Simulation summary

According to r2SCAN+rVV10, LaInGeSe4 (space group P2_1, monoclinic) has an elastic constant C44 of 12.8 GPa, an elastic constant C55 of 17.1 GPa, an elastic constant C66 of 12.7 GPa, an elastic constant C15 of -11.3 GPa, an elastic constant C25 of 1.8 GPa and an elastic constant C35 of 3.5 GPa.
According to r2SCAN, Tb3WB7 (space group Cmcm, orthorhombic) has an elastic constant C11 of 343 GPa, an elastic constant C12 of 94.0 GPa, an elastic constant C13 of 85.2 GPa, an elastic constant C22 of 325 GPa, an elastic constant C23 of 92.9 GPa and an elastic constant C33 of 387 GPa.
At the r2SCAN+rVV10 level, C6H20BGaO (space group P-1) shows an elastic constant C45 of 0.5 GPa, an elastic constant C46 of 0.1 GPa and an elastic constant C56 of 0.2 GPa.
At the r2SCAN level, Na3B5O9·H2O (space group Pca2_1, orthorhombic) shows an elastic constant C44 of 43.8 GPa, an elastic constant C55 of 47.7 GPa and an elastic constant C66 of 56.1 GPa.
According to r2SCAN+U, Mo2(PO4)(P2O7) (space group C2) has an elastic constant C46 of -17.8 GPa.
According to r2SCAN, LaY5N6 (space group C2/m) has an elastic constant C44 of 111 GPa, an elastic constant C55 of 112 GPa, an elastic constant C66 of 112 GPa, an elastic constant C15 of 1.9 GPa, an elastic constant C25 of -3.4 GPa and an elastic constant C35 of -0.7 GPa.
According to r2SCAN, Rh2PtGa (space group P4/mmm) has an elastic constant C11 of 315 GPa, an elastic constant C12 of 180 GPa, an elastic constant C13 of 215 GPa, an elastic constant C33 of 298 GPa, an elastic constant C44 of 133 GPa and an elastic constant C66 of 101 GPa.
At the r2SCAN level, Ca2ZrTiO6 (space group P21/c) shows an elastic constant C11 of 289 GPa, an elastic constant C12 of 129 GPa, an elastic constant C13 of 99.4 GPa, an elastic constant C22 of 316 GPa, an elastic constant C23 of 100 GPa and an elastic constant C33 of 321 GPa.
At the r2SCAN level, Ti5In2Sn (space group I4/mmm) shows an elastic constant C11 of 155 GPa, an elastic constant C12 of 96.8 GPa, an elastic constant C13 of 71.4 GPa, an elastic constant C33 of 162 GPa, an elastic constant C44 of 86.0 GPa and an elastic constant C66 of 94.0 GPa.
According to r2SCAN, CaRhAl11 (space group C2/m) has an elastic constant C11 of 167 GPa, an elastic constant C12 of 56.4 GPa, an elastic constant C13 of 61.5 GPa, an elastic constant C22 of 171 GPa, an elastic constant C23 of 68.9 GPa and an elastic constant C33 of 117 GPa.
At the r2SCAN level, Ba5Bi2O10 (space group Cc, monoclinic) shows an elastic constant C11 of 80.1 GPa, an elastic constant C12 of 32.7 GPa, an elastic constant C13 of 38.7 GPa, an elastic constant C22 of 86.8 GPa, an elastic constant C23 of 40.4 GPa and an elastic constant C33 of 160 GPa.
At the r2SCAN level, Sr8In2Ge (space group C2/m, monoclinic) shows an elastic constant C46 of 1.9 GPa.
According to r2SCAN, BaCu2Sb2 (space group P4/nmm) has an elastic constant C11 of 91.8 GPa, an elastic constant C12 of 50.5 GPa, an elastic constant C13 of 47.2 GPa, an elastic constant C33 of 96.9 GPa, an elastic constant C44 of 32.5 GPa and an elastic constant C66 of 30.2 GPa.
At the r2SCAN level, MgZr4N5 (space group I4/m, tetragonal) shows an elastic constant C16 of 14.7 GPa.
At the r2SCAN level, Ti2Co3Ni3 (space group Pmmm, orthorhombic) shows an elastic constant C44 of 148 GPa, an elastic constant C55 of 146 GPa and an elastic constant C66 of 160 GPa.
At the r2SCAN level, K2FeP2S6 (space group P2_1/c, monoclinic) shows an elastic constant C44 of 6.0 GPa, an elastic constant C55 of 10.2 GPa, an elastic constant C66 of 8.7 GPa, an elastic constant C15 of -6.7 GPa, an elastic constant C25 of -3.2 GPa and an elastic constant C35 of -1.5 GPa.
At the r2SCAN+rVV10 level, Si3Cl8 (space group F-43c, cubic) shows an elastic constant C11 of 17.6 GPa, an elastic constant C12 of 4.4 GPa and an elastic constant C44 of 5.2 GPa.
At the r2SCAN+rVV10 level, C17H17NO (space group P2_1, monoclinic) shows an elastic constant C44 of 6.2 GPa, an elastic constant C55 of 4.5 GPa, an elastic constant C66 of 4.6 GPa, an elastic constant C15 of -0.8 GPa, an elastic constant C25 of 1.9 GPa and an elastic constant C35 of 0.9 GPa.
According to r2SCAN, Cu5Au6Ga (space group P2/m, monoclinic) has an elastic constant C11 of 203 GPa, an elastic constant C12 of 149 GPa, an elastic constant C13 of 99.3 GPa, an elastic constant C22 of 177 GPa, an elastic constant C23 of 140 GPa and an elastic constant C33 of 214 GPa.
At the r2SCAN+rVV10 level, C5H5NICl (space group P-1, triclinic) shows an elastic constant C45 of 2.6 GPa, an elastic constant C46 of 2.1 GPa and an elastic constant C56 of 1.5 GPa.
At the r2SCAN level, Ba2InSn2 (space group C2/m, monoclinic) shows an elastic constant C44 of 22.9 GPa, an elastic constant C55 of 19.7 GPa, an elastic constant C66 of 16.9 GPa, an elastic constant C15 of -1.4 GPa, an elastic constant C25 of 2.5 GPa and an elastic constant C35 of -1.1 GPa.
At the r2SCAN+rVV10 level, C18H18CoN4O6 (space group P-1) shows an elastic constant C11 of 27.2 GPa, an elastic constant C12 of 18.8 GPa, an elastic constant C13 of 18.1 GPa, an elastic constant C22 of 57.7 GPa, an elastic constant C23 of 12.3 GPa and an elastic constant C33 of 43.7 GPa.
At the r2SCAN+U level, LiCaNiF6 (space group P-31c) shows an elastic constant C11 of 111 GPa, an elastic constant C12 of 48.9 GPa, an elastic constant C13 of 54.8 GPa, an elastic constant C33 of 99.6 GPa, an elastic constant C44 of 48.3 GPa and an elastic constant C15 of 16.1 GPa.
According to r2SCAN, HfZrCoSi2 (space group C2/m, monoclinic) has an elastic constant C11 of 308 GPa, an elastic constant C12 of 127 GPa, an elastic constant C13 of 80.3 GPa, an elastic constant C22 of 271 GPa, an elastic constant C23 of 93.4 GPa and an elastic constant C33 of 321 GPa.